{"formula": "niobium carbide NbC", "sg": "Fm3̄m, no. 225", "case": "solute Y atoms, rich limits set by the pure elements or spontaneous vacancies, ignoring other compounds", "xc": "optB86b-vdW on r2SCAN geometries", "remark": "the same calculation in r2SCAN missed its lab check; this route is in doubt", "equilibrium activation energy for diffusion by the Nb vacancy mechanism, relative to its most stable site (Nb-rich limit) [eV]": 8.56, "Q (V_Nb mechanism, equilibrium, C-rich, from the most stable site) [eV]": 8.44}